Computed values

4H-SiC, $\mathrm{Si_{C}}$–$\mathrm{Ti_{Si}}$, 4H polytype, charge -1, spin 1/2, on the quasi-cubic site of C and the quasi-cubic site of Si, about Cs symmetry, nucleus: Si with 4 C at 1.83 to 1.95 Å and 1 Ti at 2.64 Å, 2.64 Å from the atom with the most spin, mean of 2 alike
functional: PBEsol on HSE06 geometries
site spin magnetisation (Voronoi-cell integration): 0.039 electrons

polar orthorhombic HfO$_{2}$ in Pca2$_{1}$, $\mathrm{C_{O}}$–$\mathrm{N_{O}}$, charge 0, spin 1/2, on the O site with 4 Hf at a mean 2.18 Å and the O site with 4 Hf at a mean 2.18 Å, about C1 symmetry, nucleus: Hf with 6 O at 2.02 to 2.25 Å and 1 N at 2.53 Å, 3.6 Å from the atom with the most spin
functional: HSE06
remark: the electron may be partly the host's own
site spin magnetisation (Voronoi-cell integration): 0.022 electrons
PAW-sphere s spin population of the atom: 0.001 electrons
l = 1 component of the spin population in the atom's PAW sphere: 0.002 electrons
d-orbital spin population in the atom's PAW sphere: 0.014 electrons